Calculations on CH7N7O4 (space group Pc) (at 2 GPa) with DFT-LDA yield an electron effective mass m* of 4.17 m0. With GGA-PBEsol, we obtain for Rb2CaSe2O8 (space group R-3m) a V/N of 15.5 Å³ per atom. With r²SCAN, we obtain for Zn2V3MnO8 (space group R-3m) (-1.5% biaxial strain in the (0001) plane) a net magnetization of 0.71 μ_B/atom. With r²SCAN, we obtain for Pb2SnZnTe4 (space group C2/m) (remark: doubtful: it includes the strain energy of another functional's geometry) a formation energy of -0.34 eV atom⁻¹. Calculations on GaAl3AsSb3 (space group P3m1) with DFT-LDA (remark: doubtful: it includes the strain energy of another functional's geometry) yield a formation energy of -0.16 eV atom⁻¹. Calculations on FeSeO4 (ferrous selenate) (space group Cmcm) with HISS (remark: not the ground state; doubtful: it relaxed to a cell whose proportions differ from the given one's by over 8%) yield a largest atomic spin magnetic moment of 4.218 μB. With HSE, we obtain for MnFeGe (space group Pmmn) (at 6 GPa) a V/N of 14.1 Å³ per atom. Calculations on YAu3B2 (space group P6/mmm) with HSE yield a DOS within ~0.2 eV of EF of 0.406 states/eV per atom.